* hexagonal BaPt (P6₃/mmc): PET-OMat-S (machine-learned potential) formation energy -0.74 eV/atom